Computed values

## lanthanum cobalt hafnium nitride LaCoHf2N4 (#12)
DFT-r2SCAN results
calculated band gap: 0.00 eV

## MgHfMn2 (I4/mmm)
DFT-r2SCAN results
net moment: 0.00 μB/atom